DFT results

[r2SCAN shifted to the HSE06 gap] Cr2Sr5N6 (space group C2/c): calculated excess of the optical onset over the energy gap = 0.37 eV, direct optical absorption onset E_onset at 10 μm⁻¹ = 1.91 eV, α at 589 nm (direct transitions only) = 30 per μm, ideal solar cell efficiency η (thickness L = 0.5 μm, direct absorption) = 25.5 %